First-principles data

Compound  Symmetry  System  Theory  Calculated E_gap [eV]
GeSiO4  Cmmm  at 16 GPa  r2SCAN  4.71
Sc6In4AlGa  I4/mmm  -  HSE06  0.00
Sc5InN6  P2/m  -  B3LYP  2.02
SrGa2Se2Te2  Cccm  on the lattice of BaGa2Se2Te2  HSE06  1.94